Simulation summary

Crystal	System	Theory	Remark	⟨ICOHP⟩ of intact La–O back bonds, before modification, surface La sites taking up 3 added F [eV]	Final-state average ICOHP of the unbroken back bonds to O of surface La atoms having 3 added F neighbors [eV]
initially bare hexagonal La2O3(0001), after replacing 5.8 O per nm² by 2 F each	1.20 nm² cell	r2SCAN+rVV10	a rebuilt layer, which a real surface needn't reach; from a provisional projection; the slab may be too thin	-2.69	-3.95